Simulation summary

Cs2Sc5Cu6Sn6 (space group P3m1, trigonal) | r2SCAN+rVV10 | area-averaged γ of the equilibrium crystal shape (ECS): 0.34 J/m2 | Wulff area ratio A_{hkl}/A_total for the dominant form: 79 % | flatness of the equilibrium crystal shape: 7.27 | crystal elongation from the Wulff construction: 1 | sphericity of the Wulff shape: 0.52 | formation energy ΔE_f for a 5 nm crystallite: -0.369 eV per atom
Cs2Ba4CuZn4Ge4Si25 (space group I-4), (101) surface | r2SCAN | E_surf: 0.85 J/m2
KCaBiF6 (space group Cmcm) | r2SCAN | r2SCAN high-frequency relative permittivity: 2.51
Lu7AgGe4O20 (space group P-1, triclinic) | r2SCAN | formation energy per atom: -2.81 eV per atom
ThHf2O6 (space group P21/c) | r2SCAN | formation energy per atom: -3.83 eV per atom
YAgPd6O8 (space group Pm-3, cubic) | HSE06 | theoretical smallest direct gap: 0.52 eV | theoretical E_gap with SO coupling: 0.44 eV
TmCuZn2O4 (space group P-3m1, trigonal) | HSE06 (remark: 4f levels left out) | theoretical smallest direct gap: 3.53 eV
Cs4SnSe4 (space group P-43m, cubic) | r2SCAN | volume: 42.7 Å3/atom
Cu2MgSiSe3S (space group Pmn21) | HSE06 | theoretical energy gap: 2.46 eV
Sc5Hf2Cd2B12 (space group P-3m1, trigonal) | r2SCAN | total magnetic moment per atom: 0.00 μB per atom
K3Y15Sn4Se14 (space group P-1, triclinic) | r2SCAN | volumetric mass density: 5.15 g/cm3 | energy relative to the most stable decomposition products: 7 meV per atom | crystal binding energy relative to isolated atoms: 4.93 eV per atom | density of states at the Fermi level: 0.21 per eV per atom
TlGdSe2 (space group Fd-3m, cubic) | r2SCAN | largest atomic magnetic moment: 6.99 μ_B | saturation magnetic polarisation J_s: 0.00 T | energetic preference for ferromagnetism over the lowest-lying alternative ordering: -3 meV per magnetic atom